DFT results

When SrRbAs (space group P4/nmm) is calculated with r2SCAN+rVV10, the hole eff. mass (ab plane) is 1.4 m0 and the hole eff. mass (c direction) is 0.87 m0.
When CsRb3Zn2Pb2 (space group Pm) is calculated with DFT-r2SCAN, the hole effective mass at 19 degrees from the crystallographic c direction is 0.96 m0, the effective hole mass parallel to b is 1.9 m0 and the valence-band hole effective mass at an angle of 19° to the reciprocal axis a* is 3.2 m0.
When NaCa2YBr8 (space group P2/m) is calculated with r2SCAN+rVV10, the effective mass of holes in the [10−1] direction is 2.8 m0, the hole effective mass mh* at 2° to the [101] axis is 8.2 m0 and the effective hole mass parallel to b is 17 m0.
When BaRbPSe4 (space group P21/m) is calculated with r2SCAN+rVV10, the effective hole mass parallel to b is 0.34 m0, the mh* (2° from a) is 2.8 m0 and the effective mass of holes at 2° to the ab-plane normal is 16 m0.
When RuUS3 (space group Pnma) is calculated with DFT-r2SCAN, the hole eff. mass (c direction) is 2.2 m0, the hole mass along the a-axis is 2.8 m0 and the effective hole mass parallel to b is 30 m0.
When Ti2Ca3O7 (space group I4/mmm) is calculated with DFT-r2SCAN, the hole eff. mass (ab plane) is 2.2 m0 and the hole eff. mass (c direction) is 1.0 m0.
When GaOF (space group P41212) is calculated with DFT-r2SCAN, the hole eff. mass (ab plane) is 2.6 m0 and the hole eff. mass (c direction) is 11 m0.
We ran r2SCAN+U on V2Sm5O12 (space group C2/m) and found that its effective hole mass parallel to b is 3.8 m0 and its hole effective mass at 2 degrees from the crystallographic c direction is 50 m0.